According to HSE12s, a (110) slab of cubic Sc2RuCo [Fm-3m] (4.4 Å film) has a work function of 3.32 eV.